At the RPBE level, interstitial fluorine at the Σ = 5 (310)[001] symmetrical tilt grain boundary in fluorite-type NiSi<sub>2</sub> (Γ = 1/0.92 atoms/nm²) (remark: not checked against measurements) shows a lowest segregation energy relative to an interstitial site in bulk NiSi<sub>2</sub> (negative = favored) of -2.13 eV.